formula & space group & theory & volume [Å³/atom] \\
\hline
In₂GaAlN₄ & I4̄ & GFN1-xTB (tight binding) & 15 \\